Q: What does r2SCAN meta-GGA give for Ti5Ta2FeCo2 in #127?
A: The magnetization M is 0.03 Bohr magnetons per atom.

Task: estimate the r2SCAN meta-GGA result for Sc2TiNi2 in Immm.
Answer: N(EF) 0.94 per eV per atom

Task: estimate the r2SCAN meta-GGA result for LaTc2Al2B in #123.
Answer: interband contribution to ε2 at 0.5 eV 43, interband contribution to ε2 at 0.75 eV 35, interband contribution to ε2 at 1 eV 36, interband contribution to ε2 at 1.25 eV 29, interband contribution to ε2 at 1.5 eV 24 and interband contribution to ε2 at 2 eV 13

Task: estimate the r2SCAN+U+rVV10 result for MnPoI6 in P-31m.
Answer: cell volume per atom 40.8 Å^3/atom

Q: What does r2SCAN+rVV10 give for Rb5Au2OCl in #71?
A: The main component Vzz of the EFG tensor at O is -2.69 ×10²¹ V/m², the ηQ(O) is 0.01, the absolute value of eQV_zz/h at the oxygen nucleus is 1.66 MHz, the highest zero-field quadrupole resonance frequency of the O nuclei is 0.499 MHz, the main component Vzz of the EFG tensor at Cl is 1.54 ×10²¹ V/m² and the ηQ(Cl) is 0.21.

Q: What does r2SCAN meta-GGA give for U2RuC2 in #139?
A: The normalized first moment of the occupied C 2p projected density of states about EF is -2.89 eV.

Task: estimate the r2SCAN+rVV10 result for Sr3Ga2Sb4 in #15.
Answer: formation energy per atom -0.84 eV/atom

Task: estimate the r2SCAN + SOC result for GaGeBr in Cmcm.
Answer: r²SCAN bandgap including SOC 0.55 eV